r²SCAN run on BiPb2NbO6 (Amm2) (remark: doubtful: it includes the strain energy of another functional's geometry) finished: ΔE_f = -1.8 eV/atom
LDA run on trigonal Mo1 Se2 Ta1 Te2 (P3m1) finished: density of states within about 0.2 eV of the Fermi energy = 0.553 states/eV per atom
PET-MAD-S 1.6 (machine-learned potential) run on monoclinic C4 Ta3 W1 (C2/c) finished: volume = 11 Å^3/atom
PBE0 run on wurtzite ZnS finished: calculated E_g^dir = 4.038 eV [expt.: band gap = 3.91 eV (2H, 2 K, gap at Gamma)]
HSE06@PBE run on rhombohedral Ge1 Si3 (R3m) finished: calculated E_g^dir = 1.763 eV
PBE run on monoclinic Bi2 Ni1 O6 Sn1 (Cm) (remark: not the ground state) finished: magnetic moment per atom = 0.2 μB per atom
PBEsol run on ZrSiC2 (P3m1), +0.8% biaxial strain in the (0001) plane finished: m_h* (harmonic average over directions) = 1.067 mₑ, E_strain = 1.703 meV/atom, direction-averaged in-plane stress σ_ip (positive for tension) = 2.565 GPa
TPSS run on S6 Sn2 Ti1, free-standing 2D crystal finished: electron affinity (EA) = 5.8 eV